According to r2SCAN+rVV10, boron-doped wurtzite Al0.75Sc0.25N (8.33% of cation sites) (σ = 0, Al32Sc12B4N48 SQS (one configuration), lowest path found for P reversal of 48 f.u., no constraint on the path) has a V_TS per cation of 21.91 Å^3, a (c/a)_TS of 1.502 and a computed E_gap (at the transition state) of 2.9 eV.

At the r2SCAN+rVV10 level, wurtzite AlN with Mg on 16.7% of the cation sites and Ta on 8.33% of the cation sites ((0001) film at +2% biaxial strain, one quasi-random Al36Mg8Ta4N48 cell, lowest unconstrained path found for polarization reversal in 48 formula units) shows a V_TS per cation of 22.59 Å^3, a (c/a)_TS of 1.529 and a computed E_gap (at the transition state) of 2.4 eV.

At the r2SCAN+rVV10 level, wurtzite GaN with Mg on 4.17% of the cation sites and Zr on 4.17% of the cation sites (stress-free, one quasi-random Ga44Mg2Zr2N48 cell, uniform polarization reversal through the layered hexagonal structure) shows a V_TS per cation of 22.51 Å^3, a (c/a)_TS of 1.406 and a computed E_gap (at the transition state) of 1.9 eV.

According to r2SCAN+rVV10, tetragonal (P42/nmc) ZrO2 (clamped to the polar phase's (011) plane at +3% biaxial strain, in its own lowest orientation) (remark: the tetragonal cell is distorted, and is tetragonal only on average) has a volume per cation site of 35.01 Å^3 and an average in-plane stress (positive = tensile, negative = compressive) of 6.2 GPa.

According to r2SCAN+rVV10, wurtzite AlN with Ca on 12.5% of the cation sites and compensating vacancies on 4.17% of the N sites (stress-free, one quasi-random Al42Ca6N46 cell) has a volume per cation site of 21.91 Å^3, a c/a axial ratio of 1.577 and an average internal structural parameter u of 0.3938.

At the r2SCAN+rVV10 level, La,Ge-codoped polar orthorhombic (Pca2_1) Hf0.5Zr0.5O2 with La on 12.5% and Ge on 6.25% of the cation sites and compensating vacancies on 3.12% of the O sites (fully relaxed Hf13Zr13La4Ge2O62 supercell, one special quasi-random structure) shows a volume per cation site of 34.87 Å^3 and a mean anion polar displacement (fluorite reference) of 0.227 Å.

At the r2SCAN+rVV10 level, zinc blende ZnO co-doped with 4.17% Li and 4.17% In on the cation sites (fully relaxed Zn44Li2In2O48 supercell, one special quasi-random structure) shows a volume per cation site of 23.57 Å^3.

At the r2SCAN+rVV10 level, wurtzite AlN alloyed with Zn and V at 33.3% and 16.7% of the cation sites, respectively (stress-free, single Al24Zn16V8N48 special quasirandom structure, collective polarization reversal through the hexagonal-BN-like intermediate) shows a V_TS per cation of 20.77 Å^3, a (c/a)_TS of 1.310 and a computed E_gap (at the transition state) of 0.4 eV.